Simulation summary

Q: What does PET-OMAD-S (machine-learned potential) give for Cu4AgAl (C2/m)?
A: The isotropic shear modulus μ (Hill approximation) is 43.59 GPa, the VRH-averaged elastic modulus E is 118.2 GPa, the Poisson's ratio (Hill) is 0.355, the polycrystalline longitudinal sound velocity is 4.794 km/s, the polycrystalline shear wave velocity is 2.270 km/s and the elastic-constant Debye temperature T_D is 325.7 K.

Q: What does r2SCAN give for Be4CdS2Se3 (I-4m2, tetragonal)?
A: The isotropic shear modulus μ (Hill approximation) is 42.80 GPa, the VRH-averaged elastic modulus E is 108.8 GPa, the second-order elastic constant C11 is 147.4 GPa, the second-order elastic constant C12 is 27.80 GPa and the second-order elastic constant C13 is 57.66 GPa.

Q: What does PET-MAD-S 1.6 (machine-learned potential) give for Zr4TlCdC2 (zirconium thallium cadmium carbide) (P-6m2, hexagonal)?
A: The isotropic shear modulus μ (Hill approximation) is 53.50 GPa, the VRH-averaged elastic modulus E is 136.2 GPa, the second-order elastic constant C11 is 212.8 GPa, the second-order elastic constant C12 is 51.51 GPa, the second-order elastic constant C13 is 51.40 GPa and the second-order elastic constant C33 is 170.7 GPa.

Task: estimate the MACE-MPA-0 (machine-learned potential) result for LuIrFeB2 (lutetium iridium iron boride) (I-4m2, tetragonal).
Answer: isotropic shear modulus μ (Hill approximation) 93.23 GPa, VRH-averaged elastic modulus E 192.5 GPa, second-order elastic constant C11 184.6 GPa, second-order elastic constant C12 18.51 GPa, second-order elastic constant C13 18.55 GPa and second-order elastic constant C33 141.8 GPa

Q: What does MACE-MPA-0 (machine-learned potential) give for AlIn4Sb4As (R3m, rhombohedral)?
A: The isotropic shear modulus μ (Hill approximation) is 18.74 GPa, the VRH-averaged elastic modulus E is 49.20 GPa, the second-order elastic constant C11 is 74.95 GPa, the second-order elastic constant C12 is 31.61 GPa, the second-order elastic constant C13 is 25.43 GPa and the second-order elastic constant C33 is 78.73 GPa.

Task: estimate the PET-OMat-S (machine-learned potential) result for Fe3Ir4Si (iron iridium silicide) (I4/mmm, tetragonal) (remark: not the ground state).
Answer: isotropic shear modulus μ (Hill approximation) 58.61 GPa, VRH-averaged elastic modulus E 156.3 GPa, second-order elastic constant C11 199.7 GPa, second-order elastic constant C12 109.0 GPa, second-order elastic constant C13 190.6 GPa and second-order elastic constant C33 276.5 GPa

Q: What does Stillinger-Weber (force field) give for ordered HgS0.75Te0.25 (Pm, monoclinic)?
A: The isotropic shear modulus μ (Hill approximation) is 20.32 GPa, the VRH-averaged elastic modulus E is 54.80 GPa, the Poisson's ratio (Hill) is 0.349, the polycrystalline longitudinal sound velocity is 3.329 km/s, the polycrystalline shear wave velocity is 1.604 km/s and the elastic-constant Debye temperature T_D is 179.0 K.

Q: What does SOGGA give for MgSn4Te5 (magnesium tin telluride) (I4/m, tetragonal)?
A: The isotropic shear modulus μ (Hill approximation) is 26.97 GPa, the VRH-averaged elastic modulus E is 68.43 GPa, the second-order elastic constant C11 is 118.0 GPa, the second-order elastic constant C12 is 26.48 GPa, the second-order elastic constant C13 is 6.51 GPa and the second-order elastic constant C33 is 129.2 GPa.

Q: What does EAM (force field) give for Fe3Co2Pt6Ni (Amm2)?
A: The isotropic shear modulus μ (Hill approximation) is 58.92 GPa, the VRH-averaged elastic modulus E is 162.3 GPa, the Poisson's ratio (Hill) is 0.377, the polycrystalline longitudinal sound velocity is 4.267 km/s, the polycrystalline shear wave velocity is 1.897 km/s and the elastic-constant Debye temperature T_D is 272.4 K.

Q: What does PET-MAD-S 1.6 (machine-learned potential) give for ZnMg5S2Te4 (P3m1, trigonal)?
A: The isotropic shear modulus μ (Hill approximation) is 15.96 GPa, the VRH-averaged elastic modulus E is 42.55 GPa, the second-order elastic constant C11 is 68.91 GPa, the second-order elastic constant C12 is 29.34 GPa, the second-order elastic constant C13 is 27.35 GPa and the second-order elastic constant C33 is 75.92 GPa.

Task: estimate the PBEsol result for Ca2ZnWO6 (calcium zinc tungsten oxide) (Fm-3m, cubic).
Answer: isotropic shear modulus μ (Hill approximation) 51.94 GPa, VRH-averaged elastic modulus E 140.4 GPa, second-order elastic constant C11 254.1 GPa, second-order elastic constant C12 109.3 GPa and second-order elastic constant C44 41.48 GPa

Q: What does SevenNet-0 (machine-learned potential) give for Mg2BaAs2O8 (R-3, rhombohedral)?
A: The isotropic shear modulus μ (Hill approximation) is 37.78 GPa, the VRH-averaged elastic modulus E is 92.65 GPa, the second-order elastic constant C11 is 157.7 GPa, the second-order elastic constant C12 is 55.59 GPa, the second-order elastic constant C13 is 28.99 GPa and the second-order elastic constant C33 is 51.92 GPa.

Q: What does SevenNet-l3i5 (machine-learned potential) give for Ga2PdCo2IrMn2 (P-4m2, tetragonal)?
A: The isotropic shear modulus μ (Hill approximation) is 22.39 GPa, the VRH-averaged elastic modulus E is 64.55 GPa, the second-order elastic constant C11 is 258.1 GPa, the second-order elastic constant C12 is 122.1 GPa, the second-order elastic constant C13 is 176.0 GPa and the second-order elastic constant C33 is 189.7 GPa.

Q: What does PET-MAD-S 1.6 (machine-learned potential) give for K2CaTiSe4 (potassium calcium titanium selenide) (P2/m, monoclinic)?
A: The isotropic shear modulus μ (Hill approximation) is 25.14 GPa, the VRH-averaged elastic modulus E is 62.22 GPa, the Poisson's ratio (Hill) is 0.238, the polycrystalline longitudinal sound velocity is 4.423 km/s, the polycrystalline shear wave velocity is 2.594 km/s and the elastic-constant Debye temperature T_D is 286.2 K.

Task: estimate the PET-OMat-S (machine-learned potential) result for the Ta-W-Al compound TaW6Al (R-3m, rhombohedral).
Answer: isotropic shear modulus μ (Hill approximation) 90.34 GPa, VRH-averaged elastic modulus E 242.3 GPa, second-order elastic constant C11 400.0 GPa, second-order elastic constant C12 196.1 GPa, second-order elastic constant C13 167.3 GPa and second-order elastic constant C33 422.4 GPa

Q: What does PET-OMat-S (machine-learned potential) give for AgCu2Sb4 (silver copper antimonide) (R-3m, rhombohedral)?
A: The isotropic shear modulus μ (Hill approximation) is 9.33 GPa, the VRH-averaged elastic modulus E is 26.69 GPa, the second-order elastic constant C11 is 82.41 GPa, the second-order elastic constant C12 is 55.27 GPa, the second-order elastic constant C13 is 56.27 GPa and the second-order elastic constant C33 is 77.19 GPa.

Task: estimate the vdW-DF2 result for KTlHg2Sb2 (P-3m1).
Answer: isotropic shear modulus μ (Hill approximation) 9.02 GPa, VRH-averaged elastic modulus E 23.19 GPa, second-order elastic constant C11 44.37 GPa, second-order elastic constant C12 22.55 GPa, second-order elastic constant C13 9.26 GPa and second-order elastic constant C33 17.08 GPa

Task: estimate the LDA result for AlNaAsH (P63mc, hexagonal).
Answer: isotropic shear modulus μ (Hill approximation) 27.51 GPa, VRH-averaged elastic modulus E 67.15 GPa, second-order elastic constant C11 104.6 GPa, second-order elastic constant C12 32.20 GPa and second-order elastic constant C13 18.70 GPa

Task: estimate the MACE-MPA-0 (machine-learned potential) result for ordered FeSn0.5Si0.5 (P4/mmm, tetragonal) (keeping the Fe2GaSi lattice).
Answer: isotropic shear modulus μ (Hill approximation) 163.4 GPa, VRH-averaged elastic modulus E 425.7 GPa, second-order elastic constant C11 564.9 GPa, second-order elastic constant C12 259.2 GPa, second-order elastic constant C13 271.3 GPa and second-order elastic constant C33 501.8 GPa

Q: What does PET-OMat-S (machine-learned potential) give for the Mn-Fe compound MnFe3 (P2/m, monoclinic)?
A: The isotropic shear modulus μ (Hill approximation) is 81.04 GPa, the VRH-averaged elastic modulus E is 210.1 GPa, the Poisson's ratio (Hill) is 0.296, the polycrystalline longitudinal sound velocity is 5.820 km/s, the polycrystalline shear wave velocity is 3.133 km/s and the elastic-constant Debye temperature T_D is 465.6 K.

Q: What does MACE-MPA-0 (machine-learned potential) give for CaLaNi4Ge4 (P4/mmm)?
A: The isotropic shear modulus μ (Hill approximation) is 41.31 GPa, the VRH-averaged elastic modulus E is 107.3 GPa, the second-order elastic constant C11 is 155.6 GPa, the second-order elastic constant C12 is 32.88 GPa, the second-order elastic constant C13 is 72.41 GPa and the second-order elastic constant C33 is 133.7 GPa.

Task: estimate the LDA result for LaO2 (lanthanum oxide) (Fm-3m, cubic) (remark: doubtful: the cell is unstable against strain in DFT).
Answer: isotropic shear modulus μ (Hill approximation) 29.69 GPa, VRH-averaged elastic modulus E 83.04 GPa, second-order elastic constant C11 149.8 GPa, second-order elastic constant C12 129.3 GPa, second-order elastic constant C44 58.32 GPa and Poisson's ratio (Hill) 0.398

Task: estimate the PBEsol result for MgAlGaHfO6 (R3).
Answer: isotropic shear modulus μ (Hill approximation) 90.03 GPa, VRH-averaged elastic modulus E 232.9 GPa, second-order elastic constant C11 351.7 GPa, second-order elastic constant C12 161.2 GPa and second-order elastic constant C13 104.3 GPa

Task: estimate the rVV10 result for C6H18N8O6Se2 (P-1, triclinic).
Answer: isotropic shear modulus μ (Hill approximation) 10.48 GPa, VRH-averaged elastic modulus E 27.29 GPa and Poisson's ratio (Hill) 0.302

Task: estimate the PET-OMAD-S (machine-learned potential) result for the V-Pd compound V2Pd (Cmmm, orthorhombic).
Answer: isotropic shear modulus μ (Hill approximation) 44.15 GPa, VRH-averaged elastic modulus E 123.2 GPa, highest Gamma-point phonon wavenumber of the calculated cell 320.1 cm⁻¹, configurational energy (Fmmm ordering taken as zero) 68.17 meV atom⁻¹, Poisson's ratio (Hill) 0.395 and polycrystalline longitudinal sound velocity 5.457 km/s

Task: estimate the r2SCAN result for Mg2AgAlTe4 (I-42m).
Answer: isotropic shear modulus μ (Hill approximation) 15.25 GPa, VRH-averaged elastic modulus E 40.79 GPa, second-order elastic constant C11 54.77 GPa, second-order elastic constant C12 35.09 GPa and second-order elastic constant C13 35.63 GPa

Q: What does PBEsol give for the Cs-Na-Bi compound CsNa2Bi (Fm-3m, cubic)?
A: The isotropic shear modulus μ (Hill approximation) is 8.42 GPa, the VRH-averaged elastic modulus E is 21.63 GPa, the second-order elastic constant C11 is 33.52 GPa, the second-order elastic constant C12 is 8.30 GPa, the second-order elastic constant C44 is 6.39 GPa and the polycrystalline longitudinal sound velocity is 2.411 km/s.

Q: What does SevenNet-0 (machine-learned potential) give for the Ti-Co-Cu compound Ti5Co4Cu (P4/mmm, tetragonal)?
A: The isotropic shear modulus μ (Hill approximation) is 18.93 GPa, the VRH-averaged elastic modulus E is 54.39 GPa, the second-order elastic constant C11 is 151.3 GPa, the second-order elastic constant C12 is 144.4 GPa, the second-order elastic constant C13 is 139.0 GPa and the second-order elastic constant C33 is 145.7 GPa.

Task: estimate the MACE-MPA-0 (machine-learned potential) result for LaCuAl4Ge2 (lanthanum copper aluminum germanide) (R-3m, rhombohedral).
Answer: isotropic shear modulus μ (Hill approximation) 36.67 GPa, VRH-averaged elastic modulus E 95.43 GPa, second-order elastic constant C11 131.1 GPa, second-order elastic constant C12 46.64 GPa, second-order elastic constant C13 58.49 GPa and second-order elastic constant C33 132.3 GPa

Q: What does MACE-MPA-0 (machine-learned potential) give for Ba2Ni3P3 (barium nickel phosphide) (Immm, orthorhombic)?
A: The isotropic shear modulus μ (Hill approximation) is 27.38 GPa, the VRH-averaged elastic modulus E is 70.80 GPa, the Poisson's ratio (Hill) is 0.293, the polycrystalline longitudinal sound velocity is 4.159 km/s, the polycrystalline shear wave velocity is 2.251 km/s and the elastic-constant Debye temperature T_D is 271.6 K.

Task: estimate the PET-OMat-S (machine-learned potential) result for Cu3Ag3Sn2In2 (Pm).
Answer: isotropic shear modulus μ (Hill approximation) 18.38 GPa, VRH-averaged elastic modulus E 50.73 GPa, Poisson's ratio (Hill) 0.380, polycrystalline longitudinal sound velocity 3.354 km/s, polycrystalline shear wave velocity 1.476 km/s and elastic-constant Debye temperature T_D 184.9 K

Q: What does PBEsol give for CuFeAg2As2O8 (P-4, tetragonal)?
A: The isotropic shear modulus μ (Hill approximation) is 19.35 GPa, the VRH-averaged elastic modulus E is 52.37 GPa, the second-order elastic constant C11 is 156.1 GPa, the second-order elastic constant C12 is 99.02 GPa, the second-order elastic constant C13 is 52.71 GPa and the second-order elastic constant C33 is 38.22 GPa.